Ca1 Hf4 O12 Sn1 Zn2 (Immm); DFT-PBEsol (remark: doubtful: the cell and its end members may not have kept one structure); energy of mixing from SnZn3Hf4O12 and SnCa3Hf4O12 in the Im-3 structure 9.576 meV/atom